Calculated properties

indium germanate (space group No. 227); HSE06 with spin-orbit coupling; E_g,dir − E_g (HSE06+SOC): 0.00 eV; HSE06 energy gap without minus with spin-orbit interaction: 0.00 eV